Calculated properties

trigonal Bi2STeCl2 (P3m1) by r2SCAN+rVV10 (remark: doubtful: it includes the strain energy of another functional's geometry) -> enthalpy of formation -0.74 eV per atom